{"formula": "PdAu2In4", "sg": "P-1", "xc": "PBEsol", "density of states within about 0.4 eV of the Fermi level [states/eV per atom]": 0.333}
{"formula": "SrY2O4", "sg": "Cmcm", "xc": "r2SCAN", "energy of formation [eV/atom]": -3.61}
{"formula": "Zr5AlSb3", "sg": "P6_3/mcm", "case": "Si substituting for Al, 1 of 4 replaced", "xc": "LDA", "remark": "doubtful: it includes the strain energy of another functional's geometry", "substitution energy [eV]": -1.03}
{"formula": "CdI2-type CaI2", "sg": "P-3m1", "case": "sheet, 1 layer", "xc": "GW (G0W0 from PBEsol)", "calculated band gap [eV]": 7.05, "experiment": "bulk CaI2 (P-3m1): band gap = 6.0 eV"}
{"formula": "Ta3MoGa2C2", "sg": "P3m1", "case": "(11-20) surface, t_film = 4.6 Å", "xc": "r2SCAN", "work function [eV]": 3.82}
{"formula": "RaI3Br", "sg": "P1", "xc": "PBEsol", "mean electron mass [m_e]": 1.04}
{"formula": "Sr3TaNbO8", "sg": "R3m", "xc": "HSE06", "calculated band gap [eV]": 5.80}
{"formula": "Sn4SeTe3", "sg": "P2/c", "case": "As substituting for Se, 1 of 4 replaced", "xc": "TM", "remark": "doubtful: it includes the strain energy of another functional's geometry", "substitution energy [eV]": 0.73}
{"formula": "IrNi2CuAl4", "sg": "Pmm2", "case": "neutral vacancy on the Ir sublattice (next to 8 Al, 3 Cu and 3 Ir), 32-atom host supercell", "xc": "r2SCAN", "mean outward shift of the defect site's first shell of neighbours [Å]": -0.037, "largest shift of a host atom [Å]": 0.097}
{"formula": "Sr2MnS2F2", "sg": "P-4m2", "xc": "PBEsol", "largest spin moment on one atom [μB]": 3.811}
{"formula": "In4AlN2As3", "sg": "R3m", "case": "(11-20) surface, t_film = 3.9 Å", "xc": "HSE12", "remark": "doubtful: this k-mesh is coarse for a metal", "electron affinity [eV]": 3.17}
{"formula": "Ta3Mo", "sg": "Immm", "case": "(010) surface, 4.6 Å film", "xc": "PET-OMat-S (machine-learned potential)", "surface energy [J/m2]": 2.44}
{"formula": "SrAuCuGe2", "sg": "I-4m2", "case": "(100) surface, 6.5 Å film", "xc": "PBEsol", "surface energy [J/m2]": 1.00}
{"formula": "La3MnGaS7", "sg": "P63", "case": "neutral La vacancy, 24-atom cell", "xc": "r2SCAN", "remark": "not the ground state", "net spin moment of the cell [μB]": 7, "largest spin moment on one atom [μB]": 3.737}
{"formula": "TaPd", "sg": "P4/nmm", "case": "In substituting for Pd, 1 of 16 replaced", "xc": "PBEsol", "density of states within about 0.4 eV of the Fermi level [states/eV per atom]": 0.692}
{"formula": "CdZnS2", "sg": "P-4m2", "case": "neutral interstitial O atom, 32-atom host supercell", "xc": "r2SCAN", "largest shift of a host atom [Å]": 0.688}
{"formula": "ZnC4H4O4", "sg": "C2", "xc": "RS-DDH", "calculated widest gap near the Fermi level [eV]": 9.277, "calculated gap between filled and empty levels [eV]": 9.277}
{"formula": "BiSb5SeTe8", "sg": "Cm", "case": "sheet, 1 layer", "xc": "HSEsol", "remark": "doubtful", "ionization energy [eV]": 5.27}
{"formula": "gallium", "sg": "Cmcm", "xc": "HSE06", "density of states within about 0.2 eV of the Fermi level [states/eV per atom]": 0.310, "mean Fermi velocity [10⁵ m/s]": 15.08}
{"formula": "Nb3AsP2", "sg": "Fdd2", "case": "(1 0 0) surface, t_film = 7.1 Å", "xc": "PBEsol", "work function [eV]": 4.03}
{"formula": "Heusler TiCo2Al", "sg": "Fm-3m", "case": "Ge substituting for Al, 1 in 8", "xc": "PBEsol", "substitution energy [eV]": 0.25}
{"formula": "HfTiMo2N2", "sg": "Pm", "xc": "r2SCAN", "lattice constant a [Å]": 4.785, "lattice constant b [Å]": 3.003, "lattice constant c [Å]": 5.317}
{"formula": "SbS2", "case": "Te substituting for S (next to 1 Sb) in a sheet, 1 in 20", "xc": "HSE06", "remark": "doubtful: the cells may differ in a second way, such as a distortion that only some of them made, so their differences needn't come from the stated change", "electron affinity [eV]": 3.16}
{"formula": "CsGaSe2", "sg": "C2/c", "case": "neutral vacancy on the Cs sublattice, 32-atom host supercell", "xc": "PBEsol", "calculated widest gap near the Fermi level [eV]": 2.522, "calculated gap between filled and empty levels [eV]": 0.000}
{"formula": "Ti3VC3", "sg": "Cmcm", "xc": "rev-vdW-DF2", "density of states within about 0.4 eV of the Fermi level [states/eV per atom]": 0.460}
{"formula": "W3Mo5", "sg": "Im-3m", "case": "neutral vacancy on the Mo sublattice (next to 8 Mo), 32-atom host supercell", "xc": "r2SCAN", "mean outward shift of the defect site's first shell of neighbours [Å]": -0.012, "largest shift of a host atom [Å]": 0.032}
{"formula": "Pt9Pd2Sb", "sg": "P4/mmm", "case": "neutral vacancy on the Pt sublattice (site 2 of 4), 24-atom supercell, referenced to the pure elements", "xc": "PET-MAD-S 1.6 (machine-learned potential)", "defect formation energy [eV]": 0.92}
{"formula": "NaPdPS4", "sg": "Fmmm", "case": "neutral P antisite on the S site, 28-atom supercell, referenced to the pure elements", "xc": "PBEsol", "defect formation energy [eV]": 1.64}
{"formula": "zinc(II) selenide", "case": "Sn substituting for Se, 1 of 16 replaced", "xc": "vdW-DF-cx", "net spin moment of the cell [μB]": 2, "largest spin moment on one atom [μB]": 0.830}
{"formula": "Cd2ZnS3", "sg": "P63mc", "case": "(10-10) surface, 10.4 Å film", "xc": "HSE12", "calculated band gap [eV]": 2.91}
{"formula": "MgCdSe2", "sg": "Cm", "case": "(0 1 0) surface, t_film = 6.4 Å", "xc": "r2SCAN", "surface energy [J/m2]": 0.48}
{"formula": "ilmenite-type CuVO3", "sg": "R-3", "case": "Ir substituting for V, 1 in 8", "xc": "r2SCAN", "lattice constant a [Å]": 4.938, "lattice constant c [Å]": 14.11, "mean distance from the doped site to its 3 nearest neighbours [Å]": 1.995, "change in volume per atom [%]": 0.718}